Compound; Symmetry; System; Method; Remark; Result
Ga7AlAs8; F-43m; Br on As's site, an ordered alloy, on the 16e site with 4 Ga neighbours at a mean 2.46 Å, with the pure elements as reservoirs; r2SCAN with HSE06 band edges; not checked against measurements; "ΔH_f (E_F = E_VBM + E_g/2) 1.23 eV; q minimizing the formation energy E_f(q) at E_F = E_g/2 above the VBM 2 e"
MgZnO2 (Pmc2₁) with 6.25% Ga substitution for Mg (1.3×10²¹ cm⁻³); -; ordered alloy, periodic array of neutral dopants, at the undoped r2SCAN lattice, no spin-orbit coupling; LAK on r2SCAN geometries; not checked against measurements; ε_F − ε_c 1.068 eV
gas-phase ion-pair formation e⁻ + MoCpH(CO) → MoCpH⁻ + CO⁺ + e⁻; -; -; CCSD(T)//ωB97X-D3(BJ); "not checked against measurements; some of this molecule's thresholds have a large triples correction"; thermodynamic threshold (T = 0 K) 14.96 eV
monoclinic HfO2; P21/c; Al on Hf's site next to Al on Hf's site, net spin 2 μB at charge +2 and 1 μB at charge +1; HSE06 + one-dimensional multiphonon theory; "the same atoms are lower as another defect; the host also self-traps holes; from an extrapolated curve; such values missed their lab check badly, and real capture can be far faster"; "direct multiphonon hole capture cross-section at 300 K, charge state +1 1.3e-19 cm²; direct multiphonon hole capture cross-section at 150 K, charge state +1 5.4e-22 cm²; direct multiphonon hole capture cross-section at 450 K, charge state +1 1.6e-18 cm²; hole trapping coefficient at 300 K via direct multiphonon emission, trap charge state +1 prior to capture 8.6e-13 cm³/s; local Arrhenius activation energy of the cross-section for capturing a hole at charge +1, near 300 K 0.18 eV"
reaction IrCl(CO)3(g) + SiH2Cl2(g) → Ir(SiHCl2)(CO)3(g) + HCl(g); -; -; ωB97X-D3(BJ); -; "d(Ir-Cl) for the reacting bond of reactant 1 2.33 angstrom; MBO(Ir–Cl) for the reacting bond in the first reactant 0.75; Ir partial charge in the first reactant (Hirshfeld scheme) 0.00 e; separation between the H and Si atoms of the second reactant's reacting bond 1.47 angstrom; H-Si Mayer BO (reacting bond, reactant 2) 0.94"
the reaction Si2H6* → SiH3SiH2* + H* on Si-terminated TaSi2(10-12) precovered with 6.5 I per nm²; -; 1.53 nm² cell; harmonic transition-state theory on optB88-vdW//rev-vdW-DF2; "the same calculation in rev-vdW-DF2 missed its lab check on clean surfaces' barriers; the surface itself rearranges; the layer rearranges into a higher form than its reference, and a lower one may exist; the search may have missed a lower arrangement of the layer; any barrier to entering the layer is left out"; log10 of the probability of reaction per impinging gas molecule at 300 °C, provided the layer does not block it -12.8
bare monoclinic ZrO2(001); -; "etch step *Zr + *OH + HCl(g) → *Zr-Cl + H2O(g) (HCl turning OH into H2O; once the site has reacted with 1 HCl), 1.07 nm² cell"; r2SCAN+rVV10; "the reference surface relaxed to a lower form; the surface is metastable, as it has a lower form"; "vacuum-aligned HOMO level of the starting slab -7.42 eV; slab LUMO energy vs. vacuum before the reaction step -3.44 eV; highest occupied energy level of the slab relative to vacuum after the reaction step and removal of any gaseous product -7.97 eV; position of the slab's lowest empty electronic level after the step and loss of any gaseous product (vacuum level set to zero) -3.98 eV"
O-vacancy defect close to the Al2O3 (amorphous)/ZnO(11-20) heterointerface; -; 5.5 Å into the ZnO from interface 1, at a site bonded to 4 Zn; TASK; "one site in one model; the same calculation in HSE06 missed its lab check"; (+2/0) charge transition level above the VBM of ZnO 0.54 eV
Si(100)-(2×1) with one OH and one H coadsorbed on each dimer in a non-alternating arrangement along the row; -; "C atom (in C12H31MoN4; bonded to 3 H and N; C-N 1.46 Å; one of 2 alike) of reacted Mo(NtBu)2(NMe2)2 (turned into C12H31MoN4 (with H from the slab, on O)), coverage 0.42 per nm²"; HSE06 ΔSCF on r2SCAN+rVV10 geometries; "its lab check passed, but had no case like this; the surface is metastable, as it has a lower form; other products may be lower"; BE(C 1s) relative to E_vac of the surface prior to adsorption (single-line experimental calibration) 289.55 eV
the gas-phase dissociative ionization e⁻ + Cr(C2H4)(CO)4 → Cr(CO)4 + C2H4⁺ + 2 e⁻; -; -; ωB97M-V//ωB97X-D3(BJ); not checked against measurements; thermodynamic threshold (T = 0 K) 11.56 eV
SiH2Cl2* → SiHCl2* + H* step on Co/Si-terminated CoSi(100) carrying 3.2 preadsorbed N,N'-dimethylacetamidinate (Me-amd) ligands per nm²; -; 1.56 nm² cell, Me-amd: N,N'-dimethylacetamidinate; harmonic transition-state theory on rev-vdW-DF2; "this method missed its lab check on clean surfaces' barriers; the layer has a lower arrangement that the search missed; any barrier to entering the layer is left out; only an estimate, as no saddle converged"; log10 of the probability of reaction per impinging gas molecule at 300 °C, provided the layer does not block it -0.8
the aqueous cleavage of the Si-O bond of Si(GeH3)3-OH (a cluster model of SiGe) by F⁻; -; 3 further explicit waters, etchant at 1 mol/L, associative path; PBE0-D3(BJ)/SMD//B3LYP-D4; this method missed its lab check; "Gibbs energy of activation at 25 °C taken as the largest increase from the reactants or any preceding minimum 88.2 kJ/mol; log10 of the per-bond transition state theory rate in s⁻¹ at 25 °C in 1 M etchant -2.7"
amorphous multicomponent oxide with In, Ga and Zn cations in a mole ratio of 1:3:2; -; "O atom (bonded to 2 In and 1 Ga; 3.00 Å from the defect) at an O vacancy (charge +2; the missing O was bonded to 1 In and 2 Ga; nearest metals Ga at 2.4 Å, In at 2.5 Å, Ga at 2.5 Å, Zn at 2.9 Å and Zn at 3.3 Å)"; LAK on r2SCAN geometries; "such values missed their lab check; a learned potential made the glass"; NQCC C_Q for ¹⁷O 5.67 MHz
zinc-blende GaAs; F-43m; As on Ga's site next to a vacancy of Ga, net spin 2 μB at charge +1 and 1 μB at charge 0; DD-r2SCAN; "the same atoms are lower as another defect; the spin is unsure; from an extrapolated curve; such values missed their lab check"; "E(q = +1, R_eq of q = 0) − E(q = +1, R_eq of q = +1) 0.11 eV; S_HR in charge state +1, from the geometry of charge state 0 9.9"
AlH(CH3) on Al/Rh-terminated RhAl(110) with 3.0 preadsorbed CH2CHCH2 per nm²; -; 1.01 nm² cell; optB88-vdW//rev-vdW-DF2; the same calculation in rev-vdW-DF2 missed its lab check on clean surfaces; formation energy relative to Al(s) and CH4(g) -1.14 eV
H-transfer step from adsorbed CH2C(O)CHCC to the Rh(100) surface, CH2C(O)CHCC* → CHC(O)CHCC* + H*; -; -; r2SCAN+rVV10//rev-vdW-DF2; the same calculation in rev-vdW-DF2 missed its lab check; E_TS − E_IS, with the adsorbed reactant as initial state 0.99 eV
amorphous In-Ga-O with In:Ga = 1:5; -; "O atom (bonded to 3 Ga; 3.14 Å from the defect) at an O vacancy holding one H (charge -1; as H on metal; the missing O was bonded to 1 In and 2 Ga; nearest metals Ga at 1.7 Å, In at 1.9 Å, Ga at 2.1 Å, Ga at 3.1 Å and Ga at 3.6 Å)"; HSE06 on r2SCAN geometries; "such values missed their lab check; a learned potential made the glass; metals trap two of the electrons, and in HSE06 such forms are almost never as stable as charge +1"; NQCC C_Q for ¹⁷O 5.61 MHz
bare Si0.5Ge0.5(100), with buckled dimers (p(2×2)); -; reacted HBr (split into Br (on Si) and H (on Ge)), coverage 0.82 per nm²; r2SCAN on r2SCAN+rVV10 geometries; "one random arrangement of the alloy; other products may be lower"; change in the vacuum energy level from the adsorbate-free to the adsorbate-covered surface 0.09 eV
a-InGaZnO4; -; reaction Ga-O + NH3 → Ga-NH2 + H-O of one molecule with one Ga-O bond, at one 1.84 Å bond picked as typical, with the attacked Ga bonded to 4 O, and the leaving O to 2 Ga and 1 Zn at angles of 115° and 122° to the bond; r2SCAN+rVV10; "barely checked against measurements; a learned potential made the glass; other bonds change too; probably about 0.2 eV too low, to judge by coupled cluster on molecules; the search is unsure in glasses with a metal; includes the molecule's move from another atom, where it may react more easily; the attacked bond doesn't fully break"; activation energy relative to the molecule's lowest-energy state next to the bond 0.95 eV
amorphous multicomponent oxide with In, Ga and Zn cations in a mole ratio of 3:2:1; -; "O atom (neighbours In at 2.10 Å (which has 5 O), In at 2.11 Å (6 O), In at 2.11 Å (5 O); 3.02 Å from the defect) at an O vacancy holding one H (charge -1; as H on metal; the missing O was bonded to 2 In and 1 Ga; nearest metals In at 1.9 Å, In at 2.1 Å, Ga at 2.4 Å, Ga at 3.3 Å and Ga at 3.4 Å)"; HSE06 on r2SCAN geometries; "such values missed their lab check; a learned potential made the glass; it may ionize in a larger cell; metals trap two of the electrons, and in HSE06 such forms are almost never as stable as charge +1"; "NQCC C_Q for ¹⁷O 6.11 MHz; EFG tensor asymmetry 0.11"
MFM capacitor of tetragonal (P4mm) PbTiO3 (001) with its Ru-terminated RuAl(001) top and bottom electrodes shorted; -; 16 cation planes thick, ending in TiO2 below and PbO above, CsCl-type RuAl strained to fit the film, abrupt single-domain model, at the top electrode; TASK on r2SCAN+rVV10 geometries; "the same calculation in r2SCAN+rVV10 missed its lab check; the electrode is strained by up to 8.0%; carriers spilled into the film in r2SCAN+rVV10, so barriers and fields reflect a pinned band edge, not the interface; includes any change in the interface's bonding"; Δφ_Bn on switching P from pointing toward the electrode to pointing away from it -0.22 eV
methyl-terminated OSG (SiCOH) with Me/Si ≈ 0.33 (Si30C10O55H30 cell); -; reaction Si-O + H2S → Si-SH + H-O of one molecule with one Si-O bond, at one 1.63 Å bond picked for a low product, with the attacked Si bonded to 3 O and 1 C, and the leaving O to 2 Si at an angle of 151° to the bond; r2SCAN on r2SCAN+rVV10 geometries; "not checked against measurements; the glass is a bond-switching model"; ΔE(free molecule + empty glass → pre-reaction complex) 0.33 eV
titanium trialuminide; I4/mmm; unsupported (112) film with a thickness of 0.91 nm, made, D022 structure, 4 atomic layers; RPBE on rescaled r2SCAN geometries; not checked against measurements; "formation energy per atom relative to the parent bulk crystal at 0 K 0.301 eV atom⁻¹; effective surface energy γ_eff at 0 K (excess energy per nominal area) 1.37 J/m²"
bare, unpassivated (110) In0.5Ga0.5As; -; Cl atom (bonded to Mo, and to In of the surface) of intact adsorbed MoO2Cl2, coverage 0.69 per nm²; r2SCAN on r2SCAN+rVV10 geometries; the alloy is an ordered stand-in; "Cl Bader charge (ground state) -0.63 e; Q_Bader of Cl (final state, incl. core-hole charge) -0.01 e; gain in QTAIM electron population of the adsorbate due to the core hole (exaggerates the charge transfer) 0.33"
Aurivillius-phase strontium bismuth tantalum oxide; Cmc2_1; substitutional Fe impurity at the Ta site, in the growth that favours it most, with chemical potentials relative to the elements of -2.59 eV for Fe and -8.85 eV for Ta; r2SCAN with HSE06 band edges; not checked against measurements; "defect formation energy at the valence band maximum (q = 0) 1.75 eV; defect formation energy at the valence band maximum (q = -1) 3.08 eV; defect formation energy at the valence band maximum (q = -2) 4.62 eV; defect formation energy at the valence band maximum (q = -3) 8.05 eV; ΔH_f (E_F = E_VBM + E_g/2) 0.85 eV"
the first transition state in the aqueous cleavage of the Si-O bond of Si(OSiH3)2(CH3)-OSiH3 (a cluster model of a low-k organosilicate) by water (helped by F⁻); -; "3 further explicit waters, etchant at 1 mol/L, associative path; at this point: Si-O forms"; ωB97M-V/SMD//B3LYP-D4; -; Si-O WBO (bond to leaving group) 0.59
Ce-doped polar orthorhombic HfO2 (Pca2₁) with Ce on 12.5% of cation sites; -; (001) film at -2% biaxial strain, one quasi-random Hf28Ce4O64 cell; HSE06 on r2SCAN+rVV10 geometries; not checked against measurements; calculated electronic band gap (counting any defect levels) 4.02 eV
amorphous Ga-Zn-O with Ga:Zn = 5:1; -; "Ga atom (bonded to 4 O; 3.73 Å from the defect) at an O vacancy (charge +2; the missing O was bonded to 2 Ga and 1 Zn; nearest metals Ga at 2.0 Å, Ga at 2.1 Å, Zn at 2.5 Å, Ga at 3.6 Å and Zn at 3.7 Å)"; HSE06 on r2SCAN geometries; "such values missed their lab check; a learned potential made the glass"; nuclear quadrupole coupling constant C_Q of ⁷¹Ga -20.4 MHz
HCOOH* → CHOH* + O* on Cp-precovered Ir(111) (1.9 Cp/nm²); -; 1.61 nm² cell; rev-vdW-DF2; the layer has a lower arrangement that the search missed; "length of the breaking O-C bond in the transition state 2.05 angstrom; transition-state imaginary-mode wavenumber with immobile slab atoms, sign dropped 338 cm^-1; q_Bader(ads) at the TS -0.64 e; zero-point energy contribution to the forward activation barrier -0.03 eV"
WSi2; I4/mmm; C trapped at a vacancy of W, C next to 5 Si, including the vacancy's formation, C taken from diamond, removed W referred to the pure element; RPBE on rescaled r2SCAN geometries; "not checked against measurements; vacancy energies converge slowly with the cell's size in this crystal"; heat of solution without zero-point correction 5.54 eV
the reaction SiH3N(CH3)2* → N(CH3)2* + SiH3* on Si-terminated C54-TiSi2(111) precovered with 3.7 N(CH3)2 per nm²; -; 1.36 nm² cell; harmonic transition-state theory on rev-vdW-DF2; "this method missed its lab check on clean surfaces' barriers; an adsorbed state may be short-lived; it may split as it lands; the layer rearranges into a higher form than its reference, and a lower one may exist; the barrier may be far too high, as the top wasn't joined to the reactant; no saddle, as the path falls straight to the products; may be too fast, as any rise to the separated fragments isn't counted"; "base-10 logarithm of the forward reaction rate constant in s⁻¹ at 200 °C -1.8; base-10 logarithm of the forward reaction rate constant in s⁻¹ at 300 °C 0.2; base-10 logarithm of the forward reaction rate constant in s⁻¹ at 400 °C 1.6"
the reactant complex of the gas-phase abstraction Si(OCH3)4 + Cl → Si(OCH2)(OCH3)3 + HCl; -; doublet; ωB97X-D3(BJ); -; "relative entropy at 298 K and 1 bar (vs. separated reactants) -105.9 J/(mol K); O–Cl bond length (additional bond between the reactants) 2.42 angstrom; O-Cl Mayer bond order (extra bond between the reactants) 0.22; sum of Hirshfeld charges on the atoms of the first reactant 0.08 e; net spin population on the first reactant fragment 0.19"